Relaxed structures from a DFT study of interstitial H near the interface of amorphous Al2O3 on monolayer WSe2

They can include metastable forms and reference structures, such as a clean host or a free molecule. Learned potentials proposed many of the starting structures, and made any amorphous part.

A periodic cell (Al128H17O200Se64W32, charge +1), relaxed in HSE06+D3(BJ):
441
Lattice="13.1978 11.4296 0 -13.1978 11.4296 0 0 0 19.3007" pbc="T T T"
Se 0.71 0.87 1.644
Se 2.343 3.725 1.615
Se -5.881 6.574 1.603
Se 0.685 6.587 1.633
Se 4 6.566 1.579
Se 7.314 6.573 1.593
Se -10.854 9.449 1.587
Se -7.544 9.45 1.578
Se 2.34 9.45 1.59
Se -4.236 9.453 1.61
Se -0.955 9.461 1.625
Se 5.651 9.452 1.572
Se 8.962 9.455 1.599
Se -9.198 12.309 1.601
Se -5.886 12.314 1.611
Se -2.593 12.316 1.648
Se 0.707 12.299 1.646
Se 3.998 12.31 1.602
Se 7.311 12.319 1.609
Se 10.604 12.32 1.646
Se -7.543 15.15 1.613
Se -4.248 15.169 1.649
Se 2.343 15.153 1.616
Se 5.657 15.153 1.617
Se 0.687 18.015 1.628
Se 4.004 17.995 1.582
Se -0.953 20.893 1.617
Se -4.249 3.745 1.656
Se -0.962 3.766 1.687
Se -2.596 6.608 1.664
Se -0.961 15.193 1.686
Se -2.594 18.035 1.652
W -9.197 8.48 3.22
W -5.903 8.49 3.239
W 4.002 8.48 3.218
W 7.294 8.49 3.228
W -7.547 11.353 3.247
W 5.651 11.353 3.245
W -2.608 2.788 3.311
W 0.712 2.785 3.296
W -4.251 5.646 3.298
W 2.362 5.63 3.258
W 5.652 5.636 3.25
W -0.954 5.657 3.319
W -2.598 8.511 3.29
W 0.703 8.505 3.264
W -10.831 11.345 3.261
W 2.366 11.346 3.263
W -4.255 11.351 3.276
W -0.943 11.353 3.294
W 8.942 11.351 3.27
W 12.255 11.353 3.288
W -9.202 14.208 3.267
W -5.9 14.209 3.282
W -2.608 14.216 3.309
W 0.711 14.214 3.297
W 3.997 14.208 3.268
W 7.299 14.209 3.286
W -4.252 17.075 3.286
W -0.954 17.087 3.313
W 2.362 17.06 3.257
W 5.653 17.066 3.257
W -2.598 19.94 3.278
W 0.703 19.934 3.258
Se 0.726 0.869 4.92
Se 2.365 3.739 4.937
Se -5.915 6.607 4.918
Se 0.731 6.6 4.917
Se 4.011 6.591 4.894
Se 7.284 6.608 4.906
Se -10.819 9.427 4.889
Se -7.567 9.436 4.876
Se -4.279 9.437 4.907
Se 2.382 9.428 4.89
Se 5.634 9.435 4.871
Se 8.919 9.434 4.897
Se -0.936 9.451 4.937
Se -9.186 12.3 4.915
Se -5.912 12.296 4.922
Se -2.611 12.296 4.942
Se 0.726 12.3 4.925
Se 4.014 12.299 4.914
Se 7.288 12.293 4.921
Se 10.586 12.293 4.937
Se -7.556 15.169 4.92
Se -4.266 15.169 4.949
Se 2.365 15.17 4.937
Se 5.642 15.167 4.924
Se -2.612 18.048 4.945
Se 0.728 18.031 4.912
Se 4.007 18.021 4.896
Se -0.939 20.88 4.928
Se -4.264 3.736 4.957
Se -0.942 3.736 4.961
Se -2.609 6.617 4.956
Se -0.944 15.168 4.958
H 1.361 7.449 7.041
H 1.383 18.894 7.034
H 1.718 11.041 7.081
H -11.476 11.131 7.099
H -3.655 6.237 7.433
H -3.673 17.649 7.382
H 7.425 8.544 7.709
H -5.751 8.57 7.733
O -0.854 12.049 7.746
O 12.35 12.041 7.688
O -6.241 9.401 7.816
O 6.948 9.38 7.807
O -3.491 10.307 7.802
O 9.707 10.296 7.768
O -11.711 10.55 7.827
O 1.395 2.259 7.926
O -3.748 5.436 7.946
O 1.473 10.528 7.854
O -3.771 16.877 7.94
O 1.298 7.611 7.994
Al 10.633 11.857 8.041
O 1.37 13.714 7.97
O 1.318 19.034 7.99
O 6.814 6.137 8.089
O 4.194 7.519 8.118
Al -2.571 11.854 8.09
O 4.226 18.947 8.112
O -6.327 6.134 8.154
O 9.104 12.581 8.227
O 6.624 11.909 8.339
O -4.083 12.606 8.264
O -6.162 14.837 8.311
O 7.069 14.831 8.32
O -1.193 17.47 8.337
O -1.061 20.425 8.35
O -1.547 3.251 8.361
O -1.186 6.025 8.368
O -1.075 8.99 8.388
Al -5.168 10.918 8.395
Al 8.034 10.906 8.378
O -6.562 11.948 8.353
O -8.927 13.372 8.403
O 4.287 13.374 8.391
Al -0.23 2.195 8.461
O 4.363 4.741 8.533
Al -7.883 8.947 8.501
Al 5.302 8.94 8.493
Al -0.244 13.626 8.521
O -1.567 14.683 8.46
O 4.394 16.175 8.524
O -8.962 10.322 8.613
O 4.223 10.316 8.627
Al -0.197 10.571 8.619
Al -0.19 22.016 8.592
Al -0.347 7.403 8.749
Al -7.854 14.738 8.704
Al 5.376 14.739 8.693
Al -0.341 18.844 8.726
Al -2.29 4.75 8.842
Al -5.259 4.967 8.823
Al -2.3 16.214 8.824
Al -5.315 16.412 8.767
Al 5.333 6.316 8.889
Al 5.367 17.747 8.892
Al 2.704 7.34 9.042
Al -8.142 11.864 8.992
Al 5.055 11.856 8.99
Al 2.733 18.77 9.03
Al -2.642 9.465 9.09
Al 10.573 9.479 9.052
Al -10.599 13.452 9.082
Al 2.624 13.457 9.065
Al -4.996 13.777 9.114
Al 8.252 13.774 9.105
Al -10.745 10.297 9.363
Al 2.445 10.295 9.387
O -3.894 3.711 9.547
O 11.358 11.049 9.646
O -3.952 15.177 9.571
O -1.853 11.042 9.694
O -7.276 8.026 9.833
O 5.912 8.005 9.818
O 2.281 5.857 9.861
O -3.447 8.219 9.914
O 2.317 17.291 9.862
O -3.399 19.662 9.909
O -10.494 11.92 10.021
O 2.697 11.932 10.019
O 0.727 21.524 10.027
O 0.714 10.113 10.066
O -4.848 10.485 10.123
O 8.37 10.477 10.11
O -0.049 1.745 10.231
Al 3.566 4.627 10.184
O 2.863 8.68 10.213
Al 3.618 16.059 10.185
O 2.879 20.113 10.199
O -0.067 13.187 10.31
O 2.458 3.196 10.431
O 2.489 14.633 10.419
O 0.113 7.429 10.491
O -7.927 14.809 10.527
O 5.275 14.814 10.516
O 0.087 18.851 10.477
O 4.874 5.92 10.648
O 7.742 13.167 10.646
O -5.686 16.542 10.612
O 4.917 17.348 10.644
O -5.612 5.015 10.669
O -2.576 5.502 10.672
O -8.104 12.054 10.735
O 5.087 12.063 10.734
O -5.468 13.172 10.666
O -2.564 16.962 10.669
Al 0.995 5.972 11.133
Al -4.683 8.961 11.143
Al 8.534 8.957 11.124
Al 11.951 12.16 11.149
Al 1.013 17.42 11.108
Al -3.983 4.429 11.249
Al -1.233 12.095 11.196
O 0.06 15.887 11.248
Al -4.078 16.031 11.199
O 0.044 4.455 11.277
Al -2.534 7.239 11.307
H -2.735 14.179 11.299
Al -2.483 18.72 11.296
Al -0.026 9.178 11.394
Al 8.557 11.707 11.445
Al -0.016 20.666 11.388
Al 0.89 2.796 11.503
Al -7.463 7.649 11.503
Al 5.739 7.644 11.491
Al -4.665 11.703 11.46
Al 6.155 13.231 11.53
Al 0.977 14.248 11.461
Al -7.068 13.234 11.556
Al -7.233 16.175 11.583
Al 6.011 16.167 11.579
O -1.748 8.825 11.736
Al -9.682 12.037 11.662
Al 3.509 12.036 11.663
O 10.236 12.346 11.664
O -2.97 12.392 11.675
O -1.727 20.296 11.752
O -4.141 7.452 12.003
Al 2.981 8.662 12.003
O -6.315 8.919 12.037
O 6.905 8.897 12.013
O -2.801 14.863 11.987
O -4.115 18.857 11.97
Al 2.99 20.111 11.99
Al -1.462 16.19 12.129
O -2.776 3.466 12.17
Al -1.491 4.71 12.186
O -0.554 22.278 12.238
O -0.586 10.785 12.287
O -9.596 10.357 12.399
O 3.58 10.357 12.397
O 2.019 6.191 12.486
O -4.116 10.096 12.48
O 9.067 10.073 12.491
O 7.055 11.847 12.542
O -11.321 12.434 12.543
O 1.826 12.44 12.527
O 2 17.616 12.483
O 1.311 20.289 12.54
O -0.643 1.851 12.645
O -6.785 6.343 12.64
O 6.43 6.341 12.637
O -8.839 7.781 12.623
O 4.378 7.791 12.626
O 1.304 8.846 12.558
O -6.147 11.858 12.568
O -6.59 14.716 12.627
O 6.573 14.696 12.632
O -1.555 6.455 12.675
O -0.77 13.18 12.744
O -1.524 17.9 12.667
O -8.88 13.313 12.793
O 4.259 13.311 12.795
O 4.521 4.756 13.012
O 1.748 14.87 13.045
O 4.488 16.181 13.004
O -4.441 16.495 13.038
O 1.789 3.45 13.061
O -4.49 5.089 13.124
Al -2.388 9.934 13.104
Al 10.818 10.005 13.086
Al -5.112 18.162 13.145
Al -5.129 6.726 13.166
Al 10.576 13.346 13.223
Al -2.587 13.143 13.376
Al 0.323 0.513 13.469
Al 0.318 11.906 13.493
Al -5.89 9.628 13.633
Al 7.364 9.64 13.592
Al 2.626 5.095 13.711
Al 2.601 16.518 13.705
O -0.988 4.28 13.839
Al 4.99 6.461 13.795
O -4.438 13.609 13.763
O 8.71 13.62 13.77
O -1.102 15.61 13.768
Al 4.964 17.871 13.791
Al -10.456 13.393 13.881
Al 2.709 13.381 13.883
Al -7.995 14.638 13.901
Al 5.166 14.626 13.891
Al -5.245 15.169 13.864
Al 7.917 15.176 13.878
O 10.798 11.509 14.049
Al -9.263 10.381 14.128
Al 3.936 10.374 14.124
O -2.452 11.432 14.12
Al -5.678 12.413 14.15
Al 7.492 12.418 14.13
Al -1.4 7.04 14.306
O 7.894 8.012 14.336
Al 1.175 8.954 14.294
Al 0.416 14.955 14.337
Al -1.404 18.512 14.296
Al 1.174 20.404 14.278
Al 0.477 3.543 14.369
O -5.335 8.016 14.356
O -2.242 8.653 14.406
O -2.24 20.119 14.383
O -7.633 9.952 14.613
O 5.569 9.957 14.596
O 0.492 10.532 14.715
O 0.492 21.98 14.691
O 0.941 1.858 14.846
O 3.568 6.179 14.821
O -10.326 9.103 14.83
O 2.875 9.093 14.832
O -5.28 10.846 14.793
O 7.916 10.859 14.776
O 3.306 11.881 14.846
O 0.921 13.282 14.842
O -6.619 15.746 14.826
O 6.523 15.72 14.84
O 3.536 17.592 14.827
O 3.673 3.203 14.934
O 0.203 7.633 14.943
O -9.864 11.893 14.854
O -7.035 13.248 14.916
O 6.117 13.224 14.903
O 3.626 14.636 14.925
O 0.199 19.085 14.932
O -2.225 2.316 14.977
O 1.407 4.896 15.031
O 1.324 16.338 14.972
O -2.245 13.685 15.071
Al -1.991 4.052 15.33
Al -2.021 15.456 15.326
O -7.38 6.934 15.432
O 5.846 6.947 15.432
O -2.111 17.349 15.441
O -2.102 5.931 15.498
Al 10.631 12.08 15.728
Al -2.576 12.012 15.826
O -3.794 4.169 15.919
O -3.817 15.59 15.866
Al -5.655 7.618 16.088
Al 7.562 7.635 16.075
Al -2.638 20.381 16.125
O -0.387 3.598 16.242
Al -2.642 8.912 16.15
O -0.417 15.029 16.201
Al 4.407 6.426 16.328
Al 4.38 17.85 16.329
Al -7.452 10.14 16.394
Al 5.767 10.147 16.371
O -4.265 12.592 16.421
O 8.946 12.627 16.387
O -3.81 7.683 16.532
O 9.918 10.48 16.537
Al 0.209 10.555 16.541
Al 8.229 10.912 16.526
O 12.242 11.945 16.522
Al -6.562 16.124 16.531
Al 6.603 16.116 16.539
O -3.784 19.13 16.512
Al 0.196 22.006 16.516
Al 0.271 1.845 16.642
Al -10.177 8.963 16.645
Al 3.036 8.956 16.646
O -3.295 10.437 16.595
Al -4.989 10.875 16.55
O -0.947 11.916 16.566
Al 3.21 11.947 16.616
Al -9.99 11.958 16.623
Al 0.276 13.27 16.642
Al -3.55 17.36 16.644
Al 3.634 3.486 16.694
Al 0.898 4.807 16.707
Al -3.564 5.911 16.674
Al -7.115 13.189 16.688
Al 6.072 13.191 16.675
Al 3.608 14.91 16.685
Al 0.863 16.247 16.662
Al 0.19 7.793 16.766
O -6.043 9.203 16.815
O 7.178 9.216 16.799
Al 0.183 19.244 16.755
O -5.454 5.963 16.862
O -1.043 9.052 16.892
O -9.144 10.389 16.945
O 4.069 10.388 16.933
O -5.424 17.406 16.851
O -1.047 20.504 16.878
O 4.867 4.791 16.964
O 1.35 9.156 16.992
Al -4.236 14.232 16.98
Al 8.956 14.243 17.003
O 4.831 16.216 16.974
O 1.338 20.603 16.985
O -6.623 11.569 17.07
O 6.587 11.58 17.059
O -11.692 11.933 17.058
O 1.511 11.928 17.061
O -8.864 13.302 17.136
O 4.319 13.303 17.127
O -6.041 14.529 17.23
O 7.14 14.526 17.233
O 2.055 3.647 17.345
O 3.759 7.604 17.337
O 2.01 15.073 17.297
O 3.736 19.035 17.334
O 0.364 17.697 17.429
O 0.392 6.26 17.461
O -2.723 16.88 18.115
O -2.984 2.84 18.212
O -2.76 5.457 18.168
O -2.969 14.283 18.176
H -1.826 17.214 18.199
H -1.409 2.34 18.349
H -1.862 5.787 18.254
H -1.395 13.799 18.339
O -0.418 2.148 18.39
H -2.809 3.794 18.395
O -0.404 13.612 18.377
H -2.795 15.239 18.358
H -0.025 2.832 18.943
H -0.005 14.296 18.925

A periodic cell (Al128H17O200Se64W32, charge -1), relaxed in HSE06+D3(BJ):
441
Lattice="13.1978 11.4296 0 -13.1978 11.4296 0 0 0 19.3007" pbc="T T T"
Se 0.662 0.866 1.643
Se 2.293 3.722 1.616
Se -5.931 6.569 1.603
Se 0.635 6.581 1.632
Se 3.951 6.563 1.581
Se 7.262 6.57 1.589
Se -10.903 9.445 1.585
Se -7.594 9.447 1.577
Se -4.285 9.448 1.606
Se 2.292 9.443 1.589
Se 5.601 9.447 1.572
Se -1.004 9.453 1.62
Se 8.91 9.45 1.593
Se -9.248 12.306 1.601
Se -5.937 12.312 1.608
Se -2.643 12.314 1.639
Se 0.662 12.293 1.64
Se 3.95 12.305 1.6
Se 7.261 12.314 1.607
Se 10.556 12.317 1.639
Se -7.593 15.149 1.613
Se 2.295 15.149 1.612
Se 5.607 15.148 1.616
Se -4.301 15.166 1.643
Se -2.646 18.023 1.633
Se 0.638 18.01 1.62
Se 3.954 17.992 1.58
Se -1.001 20.887 1.609
Se -4.298 3.741 1.654
Se -1.011 3.762 1.686
Se -2.645 6.602 1.662
Se -1.012 15.188 1.676
W -9.246 8.476 3.219
W -5.953 8.486 3.237
W 3.953 8.476 3.22
W 7.246 8.485 3.227
W -7.596 11.349 3.246
W 5.603 11.348 3.244
W -2.656 2.783 3.308
W 0.661 2.78 3.296
W -4.301 5.642 3.298
W 2.312 5.627 3.26
W 5.604 5.634 3.251
W -1.003 5.652 3.319
W -2.647 8.506 3.288
W 0.654 8.499 3.262
W -10.88 11.34 3.261
W -4.304 11.348 3.27
W -0.992 11.349 3.284
W 2.318 11.341 3.26
W 8.895 11.346 3.265
W 12.205 11.347 3.283
W -9.251 14.205 3.267
W -5.949 14.206 3.28
W -2.657 14.214 3.3
W 0.66 14.211 3.289
W 3.947 14.204 3.267
W 7.25 14.205 3.284
W -4.302 17.072 3.28
W -1.005 17.081 3.303
W 2.31 17.055 3.253
W 5.602 17.061 3.256
W -2.647 19.931 3.266
W 0.653 19.928 3.253
Se 0.673 0.862 4.918
Se 2.315 3.735 4.938
Se -5.966 6.603 4.917
Se 0.679 6.597 4.92
Se 3.962 6.588 4.896
Se 7.238 6.604 4.906
Se -10.871 9.421 4.887
Se -7.616 9.433 4.876
Se -4.328 9.435 4.903
Se 2.332 9.424 4.891
Se 5.589 9.431 4.872
Se 8.876 9.429 4.892
Se -0.986 9.45 4.932
Se -9.235 12.295 4.914
Se -5.959 12.293 4.919
Se -2.656 12.293 4.931
Se 0.675 12.296 4.916
Se 3.964 12.294 4.914
Se 7.241 12.288 4.919
Se 10.54 12.286 4.933
Se -7.604 15.166 4.92
Se -4.313 15.167 4.945
Se 2.312 15.165 4.933
Se 5.593 15.162 4.923
Se -2.66 18.042 4.936
Se 0.674 18.025 4.908
Se 3.955 18.016 4.894
Se -0.991 20.871 4.921
Se -0.993 3.731 4.961
Se -2.659 6.614 4.956
Se -0.994 15.165 4.95
Se 8.885 15.16 4.956
H 1.379 18.904 7.043
H 1.439 7.469 7.064
H -11.526 11.16 7.141
H 1.731 11.176 7.167
H -3.658 6.232 7.464
H -3.637 17.667 7.451
O -0.841 12.016 7.689
O 12.326 12.017 7.716
H -5.758 8.503 7.765
H 7.447 8.5 7.759
O -6.236 9.344 7.811
O 6.967 9.339 7.808
O -3.462 10.249 7.772
O 9.709 10.251 7.81
O -11.742 10.528 7.832
O 1.501 10.535 7.844
O 1.388 2.217 7.919
O 1.423 13.629 7.919
O -3.734 16.838 7.919
O -3.744 5.42 7.961
O 1.359 7.58 8.02
Al -2.554 11.813 8.05
O 1.315 19.034 7.998
O 6.866 6.102 8.084
O 4.243 7.494 8.142
Al 10.619 11.803 8.096
O 4.217 18.913 8.117
O -6.334 6.098 8.161
O -4.09 12.538 8.166
O -6.146 14.793 8.244
O -1.176 6.04 8.349
O -6.556 11.887 8.325
O 6.621 11.863 8.335
O 9.105 12.558 8.255
O -1.49 14.69 8.341
O 7.078 14.795 8.346
O -1.517 3.267 8.37
O -1.029 8.976 8.377
Al -5.147 10.869 8.364
Al 8.032 10.866 8.4
O 4.296 13.341 8.418
O -8.915 13.351 8.36
O -1.185 17.456 8.355
O -1.087 20.397 8.412
Al -0.234 2.173 8.478
O 4.391 4.747 8.51
Al -7.893 8.918 8.495
Al 5.335 8.911 8.528
Al -0.207 13.6 8.453
O 4.397 16.13 8.529
O -8.967 10.299 8.593
O 4.242 10.28 8.639
Al -0.173 10.573 8.617
Al -0.213 21.989 8.629
Al -7.838 14.73 8.652
Al 5.384 14.701 8.721
Al -2.267 4.76 8.849
Al -5.257 4.938 8.836
Al -0.302 7.392 8.754
Al -2.275 16.167 8.829
Al -5.266 16.358 8.755
Al -0.336 18.823 8.761
Al 5.4 6.289 8.909
Al 5.358 17.713 8.906
Al -8.138 11.842 8.972
Al 5.062 11.823 9.011
Al -4.987 13.714 9.03
Al 2.723 18.748 9.046
Al 2.763 7.297 9.078
Al -2.601 9.444 9.074
Al 10.54 9.434 9.139
Al -10.583 13.441 9.061
Al 2.621 13.423 9.091
Al 8.263 13.749 9.153
Al -10.756 10.279 9.363
Al 2.468 10.26 9.389
O -3.88 15.052 9.465
O -3.887 3.694 9.57
O -1.834 11.038 9.655
O 11.343 11.025 9.683
O -7.285 7.998 9.828
O 5.974 7.971 9.834
O 2.358 5.82 9.909
O -3.421 8.204 9.89
O 2.312 17.258 9.854
O -3.483 19.601 9.937
O -10.489 11.906 9.996
O 2.721 11.892 10.03
O 0.743 10.083 10.051
O -4.798 10.482 10.096
O 8.379 10.455 10.121
O 0.725 21.511 10.051
O -0.053 1.719 10.241
Al 3.664 4.572 10.208
O 2.898 8.654 10.232
O -0.033 13.148 10.218
Al 3.6 16.024 10.185
O 2.885 20.102 10.198
O 2.479 3.167 10.418
O 2.472 14.603 10.429
O 0.157 7.401 10.491
O -7.953 14.801 10.461
O 5.289 14.782 10.541
O 0.156 18.835 10.486
O -5.454 13.157 10.604
O -5.612 16.387 10.561
O 4.901 17.309 10.644
O -5.604 5.01 10.676
O -2.553 5.504 10.658
O 4.973 5.882 10.666
O -8.099 12.035 10.714
O 7.719 13.13 10.679
O -2.597 16.88 10.651
O 5.104 12.026 10.753
Al 1.043 5.947 11.147
Al -4.639 8.973 11.129
Al 1.025 17.38 11.127
Al 8.51 8.933 11.179
Al 11.938 12.145 11.167
Al -1.236 12.159 11.161
Al -4.003 15.707 11.159
Al -3.965 4.449 11.257
O 0.075 4.434 11.271
Al -2.5 7.247 11.291
O 0.064 15.869 11.269
Al -2.579 18.627 11.322
Al 0.004 9.186 11.389
Al -4.616 11.722 11.425
Al -0.031 20.603 11.383
Al 0.933 2.757 11.504
Al 5.804 7.604 11.517
Al -7.43 7.702 11.511
Al 8.57 11.678 11.464
Al -7.052 13.22 11.514
Al 0.894 14.204 11.509
Al -9.692 12.039 11.643
Al 6.124 13.228 11.562
Al -7.111 16.111 11.59
Al 6.012 16.169 11.587
O -1.72 8.844 11.692
Al 3.524 12.008 11.675
O -2.95 12.385 11.662
O 10.225 12.38 11.655
O -1.752 20.235 11.691
O -4.109 7.464 11.982
Al 3.018 8.627 12.024
O -6.28 8.967 12.003
O 6.874 8.958 12.013
Al 2.986 20.107 11.991
O -4.168 18.825 12.06
O -2.767 3.491 12.186
Al -1.457 4.708 12.177
O -2.749 14.907 12.195
Al -1.471 16.13 12.18
O -0.574 10.821 12.258
O -0.603 22.23 12.253
O 3.605 10.335 12.418
O -9.619 10.362 12.383
O 2.025 6.209 12.521
O -4.089 10.105 12.472
O 9.103 10.1 12.468
O -6.088 11.864 12.54
O -11.381 12.453 12.504
O 2.04 17.602 12.483
O 1.308 20.277 12.542
O -6.758 6.383 12.62
O -8.818 7.803 12.611
O 4.419 7.758 12.626
O 1.329 8.857 12.557
O 7.06 11.802 12.599
O 1.891 12.412 12.554
O -0.599 13.272 12.618
O -6.702 14.619 12.579
O 6.606 14.704 12.647
H -4.74 16.087 12.644
O -0.681 1.822 12.65
O 6.523 6.33 12.675
O -1.52 6.461 12.653
O -1.562 17.863 12.663
O -8.949 13.265 12.78
O 4.328 13.3 12.8
O 4.526 4.769 13.037
O 4.541 16.194 13.019
O 1.801 3.455 13.056
O -4.468 5.138 13.126
Al -2.333 10.015 13.057
Al 10.841 9.988 13.067
O 1.816 14.866 13.06
Al -5.107 6.782 13.16
Al 10.596 13.349 13.225
Al -2.626 13.364 13.255
Al -5.115 18.35 13.396
Al 0.296 0.503 13.471
Al 0.331 11.935 13.478
Al -5.82 9.76 13.574
Al 7.236 9.817 13.585
Al 2.676 5.095 13.721
Al 2.661 16.522 13.713
O -0.961 4.279 13.83
Al 5.033 6.43 13.798
O 8.733 13.656 13.781
O -4.437 13.775 13.841
O -0.95 15.687 13.835
Al 5.005 17.908 13.782
Al -10.448 13.394 13.857
Al 2.756 13.393 13.881
Al -7.927 14.637 13.909
Al 5.214 14.651 13.917
Al 7.955 15.218 13.877
O -2.384 11.524 14.039
O 10.807 11.505 14.048
Al -9.252 10.408 14.109
Al 3.917 10.411 14.147
Al -5.68 12.579 14.091
Al 7.509 12.48 14.155
Al -4.868 15.53 14.231
Al -1.365 7.064 14.277
O -5.304 8.101 14.318
O -2.181 8.692 14.347
Al 1.194 8.969 14.29
Al -1.39 18.467 14.293
Al 1.186 20.405 14.278
Al 0.507 3.557 14.365
O 7.749 8.311 14.39
Al 0.518 14.973 14.37
O -2.207 20.1 14.358
O -4.429 17.281 14.543
O -7.612 10.008 14.577
O 5.55 10.067 14.629
O 0.508 10.546 14.705
O 0.497 21.981 14.687
O 0.928 1.864 14.839
O 3.581 6.205 14.828
O -10.306 9.113 14.811
O 7.912 10.947 14.818
O -5.271 10.991 14.761
O -9.902 11.892 14.843
O 0.941 13.281 14.848
O 6.572 15.761 14.843
O 3.588 17.626 14.818
O 3.677 3.207 14.92
O 0.233 7.642 14.939
O 2.885 9.117 14.851
O 3.318 11.918 14.876
O -7.101 13.211 14.924
O 6.142 13.278 14.937
O 3.676 14.651 14.939
O -6.582 15.679 14.863
O 0.222 19.074 14.915
O -2.214 2.322 14.984
O 1.434 4.901 15.036
O -2.119 13.726 14.997
O 1.441 16.326 15.03
Al -1.966 4.061 15.318
O 5.856 6.947 15.421
O -7.332 6.977 15.409
Al -1.894 15.47 15.378
O -2.072 5.951 15.466
O -1.968 17.331 15.524
Al -2.543 12.071 15.733
Al 10.638 12.075 15.729
O -3.761 4.195 15.923
O -3.765 15.458 15.883
Al -5.617 7.677 16.045
Al 7.548 7.672 16.083
Al -2.608 8.944 16.08
Al -2.64 20.375 16.093
O -0.38 3.615 16.244
Al 4.422 6.447 16.328
O -0.319 15.032 16.273
Al 4.434 17.889 16.318
Al -7.412 10.199 16.35
Al 5.774 10.202 16.407
Al -3.668 17.364 16.376
O -3.771 7.716 16.474
O -3.267 10.461 16.479
O 9.932 10.48 16.526
Al 0.213 10.561 16.528
Al -4.946 10.947 16.504
O 12.249 11.948 16.527
O -4.166 12.624 16.495
O 8.993 12.646 16.453
Al 6.661 16.155 16.539
O -3.813 19.163 16.463
Al 0.2 22.004 16.508
Al 0.275 1.849 16.63
Al -3.527 5.951 16.647
Al -10.15 8.983 16.624
Al 8.242 10.923 16.552
O -0.946 11.913 16.55
Al -9.987 11.972 16.609
Al 3.219 11.989 16.643
Al 0.251 13.257 16.637
Al -6.578 16.144 16.559
Al 3.63 3.495 16.673
Al 0.911 4.817 16.704
Al 3.05 8.983 16.664
Al -7.116 13.211 16.684
Al 6.103 13.231 16.708
Al 3.666 14.957 16.7
Al 0.95 16.274 16.714
Al 0.195 19.242 16.733
O -5.411 6.017 16.847
Al 0.207 7.803 16.757
O -6.003 9.256 16.771
O -1.029 9.061 16.87
O 7.159 9.255 16.864
O -9.114 10.414 16.919
O -1.037 20.505 16.856
O 4.844 4.803 16.971
O 1.359 9.171 17.006
O 4.068 10.424 16.967
Al 9.001 14.273 17.02
O 4.897 16.26 16.971
O -5.505 17.441 16.963
O 1.357 20.61 16.959
O -6.585 11.607 17.08
O 6.605 11.626 17.105
O -11.688 11.94 17.059
O 1.515 11.952 17.078
O -8.87 13.314 17.14
Al -4.226 14.232 17.1
O 4.349 13.337 17.152
O 3.779 7.629 17.344
O -6.039 14.531 17.274
O 7.184 14.567 17.25
O 3.786 19.071 17.323
O 2.055 3.651 17.35
O 2.123 15.17 17.395
O 0.398 6.271 17.46
O 0.458 17.734 17.457
O -2.906 16.914 17.971
O -2.708 5.53 18.145
H -2.041 17.312 18.08
O -2.947 2.915 18.239
H -1.796 5.831 18.188
O -2.941 14.372 18.27
H -2.817 15.365 18.337
O -0.398 2.172 18.388
H -1.383 2.394 18.352
H -2.772 3.873 18.396
O -0.424 13.596 18.393
H -1.411 13.846 18.362
H 0.027 2.86 18.909
H 0.014 14.284 18.904
